Calculated properties

Calculations on a Ga atom (bonded to 4 O; 3.92 Å from the defect) at interstitial H (charge -1; as H on metal; nearest metals Zn at 1.7 Å, In at 2.2 Å, In at 2.2 Å, Ga at 2.9 Å and In at 3.3 Å) in low-density amorphous InGaZnO4 (4.75 g/cm³) with HSE06 on r2SCAN geometries (remark: such values missed their lab check; a learned potential made the glass; usually not the lowest form at this charge; includes a lasting rearrangement of the glass) yield a ⁷¹Ga quadrupole coupling constant (C_Q) of 13.1 MHz.